Computed values

r²SCAN predicts that the (103) surface of Al2AsP (space group I-42d) has a specific surface energy of 1.20 J/m2. r²SCAN+rVV10 gives the (102) surface of Mg2BiI (space group I-42d) a specific surface energy of 0.39 J/m2. GGA-PBEsol predicts that the (101) surface of CoZn2Sn (space group #136) (spin-unpolarized) has a specific surface energy of 1.24 J/m2. r²SCAN gives the (11-22) surface of ZrTi3Cr2Mn6 (space group P3m1) a specific surface energy of 2.01 J/m2. r²SCAN+rVV10 predicts that the (111) surface of CaY2S4 (space group #65) has a specific surface energy of 0.63 J/m2. r²SCAN+U gives the (100) surface of Mn2MoF7 (space group #5) a specific surface energy of 0.48 J/m2. r²SCAN predicts that the (20-1) surface of Zr4PtSi4 (space group #12) has a specific surface energy of 1.92 J/m2. r²SCAN+U gives the (11-1) surface of LaMnThOsO7 (space group Imm2) a specific surface energy of 1.09 J/m2. r²SCAN predicts that the (20-1) surface of Na5LiB6O12 (space group #5) has a specific surface energy of 0.35 J/m2. r²SCAN gives the (111) surface of ZrTi2O2 (space group #65) a specific surface energy of 1.85 J/m2. r²SCAN+rVV10 predicts that the (111) surface of LiAlO2 (space group I-42d) has a specific surface energy of 1.83 J/m2. r²SCAN gives the (0001) surface of Zr3O (space group #162) a specific surface energy of 1.44 J/m2. r²SCAN gives the (321) surface of tetragonal Mn2B (space group #140) a specific surface energy of 2.70 J/m2. r²SCAN+rVV10 predicts that the (102) surface of HgCdSi2P4 (space group #82) has a specific surface energy of 0.94 J/m2. r²SCAN predicts that the (10-10) surface of kagome FeSn (space group #191) has a specific surface energy of 1.02 J/m2. r²SCAN predicts that the (331) surface of SrMn3O4 (space group P-43m) (remark: may be polar) has a specific surface energy of 0.79 J/m2. r²SCAN+rVV10 predicts that the (100) surface of chalcopyrite ZnGeSb2 (space group I-42d) has a specific surface energy of 0.71 J/m2. r²SCAN predicts that the (10-1) surface of BeInAl2SiN5 (space group #4) has a specific surface energy of 2.04 J/m2. r²SCAN+rVV10 predicts that the (001) surface of MgCd2TeSe2 (space group #119) has a specific surface energy of 0.52 J/m2. r²SCAN gives the (110) surface of HB3O5 (space group #4) a specific surface energy of 0.53 J/m2. r²SCAN gives the (100) surface of LiGaGeSiN4 (space group I-4) a specific surface energy of 2.90 J/m2. r²SCAN gives the (10-12) surface of MoRu3 (space group #187) a specific surface energy of 2.98 J/m2. r²SCAN predicts that the (201) surface of Mn3IrSi (space group #198) has a specific surface energy of 1.94 J/m2. r²SCAN predicts that the (10-14) surface of BiGaO3 (space group #161) has a specific surface energy of 0.99 J/m2.